Calculated properties

AM05 run on NpRh2Ge2 in I4/mmm finished: magnetic moment per atom = 0.82 μB/atom
r2SCAN meta-GGA run on rhombohedral Mn₂Pd₄InSn intermetallic in R3̄m, spin-polarized, FM finished: N(E) within ~0.4 eV of E_F = 0.387 states/eV per atom, spin polarisation near the Fermi level = -14.32 %, largest atomic spin magnetic moment = 4.044 μ_B